We ran SevenNet-l3i5 (machine-learned potential) on HfCuAl (#129) and found that its frequency of the lowest Γ-point optical mode (negative values denote imaginary frequencies) is 75.19 cm^-1.
When SrAg2In (#216) is calculated with vdW-DF3-opt2, the frequency of the lowest Γ-point optical mode (negative values denote imaginary frequencies) is 63.75 cm^-1.
When TaPt5 (#12) ((001) in-plane biaxial strain of +3%) is calculated with MACE-MPA-0 (machine-learned potential), the frequency of the lowest Γ-point optical mode (negative values denote imaginary frequencies) is 74.83 cm^-1.
We ran SG4 on KGeBi (#160) and found that its frequency of the lowest Γ-point optical mode (negative values denote imaginary frequencies) is 79.18 cm^-1.
When CdSb2PbO6 (R3) is calculated with r²SCAN, the frequency of the lowest Γ-point optical mode (negative values denote imaginary frequencies) is 58.40 cm^-1, the orientationally averaged electronic relative permittivity εr,∞ is 4.768 and the directionally averaged long-wavelength refractive index is 2.183.
When MgScCu2 (#194) is calculated with GGA-PBEsol, the frequency of the lowest Γ-point optical mode (negative values denote imaginary frequencies) is 99.08 cm^-1, the phonon-limited in-plane resistivity ρab at 300 K is 22.34 μΩ-cm, the phonon resistivity ρph parallel to c at T = 300 K is 16.14 μΩ-cm, the EPC constant λ is 0.358 and the electron MFP at 300 K is 6.000 nm.
We ran r²SCAN on Ta8Ir (#139) and found that its frequency of the lowest Γ-point optical mode (negative values denote imaginary frequencies) is 93.11 cm^-1.
When AgLu2AsSe2 (I-4m2) (on the lattice of AgIn2AsSe2) is calculated with PET-OMAD-S (machine-learned potential), the frequency of the lowest Γ-point optical mode (negative values denote imaginary frequencies) is -45.90 cm^-1.
We ran MACE-MPA-0 (machine-learned potential) on L21 MnCu2Al and found that its frequency of the lowest Γ-point optical mode (negative values denote imaginary frequencies) is 132.8 cm^-1.
When In3Al2P4Sb (#160) (using the In3Ga2P4Sb cell parameters) is calculated with r²SCAN, the frequency of the lowest Γ-point optical mode (negative values denote imaginary frequencies) is 30.75 cm^-1.
When ZnAsS3 (C2/m) (on the lattice of ZnPS3) is calculated with HSE06+D3(BJ), the frequency of the lowest Γ-point optical mode (negative values denote imaginary frequencies) is 58.17 cm^-1.
We ran MACE-MPA-0 (machine-learned potential) on Pd2AuIn (#123) and found that its frequency of the lowest Γ-point optical mode (negative values denote imaginary frequencies) is 84.33 cm^-1.
When NiAs-type barium oxide is calculated with HSE, the frequency of the lowest Γ-point optical mode (negative values denote imaginary frequencies) is 77.00 cm^-1.
When Al7P2As3Sb2 (R3m) (+1.5% biaxial strain in the (10-10) plane) is calculated with PET-MAD-S 1.6 (machine-learned potential), the frequency of the lowest Γ-point optical mode (negative values denote imaginary frequencies) is 36.60 cm^-1.
We ran EAM (force field) on D022 titanium trialuminide (#139) (remark: doubtful: it relaxed to a cell whose proportions differ from the given one's by over 8%) and found that its frequency of the lowest Γ-point optical mode (negative values denote imaginary frequencies) is 159.5 cm^-1.
We ran PET-OMAD-S (machine-learned potential) on CaAuCu (#44) and found that its frequency of the lowest Γ-point optical mode (negative values denote imaginary frequencies) is 64.53 cm^-1.
We ran r²SCAN on Cd4SSe2Te (#115) and found that its frequency of the lowest Γ-point optical mode (negative values denote imaginary frequencies) is 32.45 cm^-1.
We ran r²SCAN on ordered Ge0.5Si0.5O2 (#14) and found that its frequency of the lowest Γ-point optical mode (negative values denote imaginary frequencies) is 201.2 cm^-1, its lattice thermal conductivity at 300 K, averaged over x, y and z is 35.38 W/m·K and its direction-averaged lattice contribution to the thermal conductivity at 300 K with every element isotopically pure is 37.05 W/m·K.
We ran EAM (force field) on PtCu2 (#225) and found that its frequency of the lowest Γ-point optical mode (negative values denote imaginary frequencies) is 191.2 cm^-1.
We ran rVV10 on AgHS (Aem2) and found that its frequency of the lowest Γ-point optical mode (negative values denote imaginary frequencies) is 49.09 cm^-1.
When Ni2AgZn (#123) is calculated with GGA-PBEsol, the frequency of the lowest Γ-point optical mode (negative values denote imaginary frequencies) is 135.1 cm^-1.
We ran SevenNet-l3i5 (machine-learned potential) on BaTa2Se6 (#162) and found that its frequency of the lowest Γ-point optical mode (negative values denote imaginary frequencies) is 29.55 cm^-1.
When CuAu (#51) is calculated with N12, the frequency of the lowest Γ-point optical mode (negative values denote imaginary frequencies) is 42.05 cm^-1.
We ran LDA on PbSnTe2 (#160) (uniaxial strain ∥ [1-100]: -1.2%) and found that its frequency of the lowest Γ-point optical mode (negative values denote imaginary frequencies) is 49.93 cm^-1.